{"compound": "PdPtGe", "space_group": "#186", "method": "DFT (LDA)", "density of states within about 0.4 eV of the Fermi level [states/eV per atom]": 0.335}